formula, symmetry, case, functional, result
BiCuS2, Fdd2, "(100) face, 3.8 Å film", HISS, CBM depth below vacuum 2.71 eV
In2PAs, Cm, "(010) surface, 8.5 Å film", HSE06, computed direct band gap 1.692 eV
Zn2Au3Pd3Ca8, Fmm2, -, PBEsol, computed band gap 0.00 eV
FeCo2Pt, P4mm, "(110) surface, 7.4 Å film", HSE06, electron work function 4.68 eV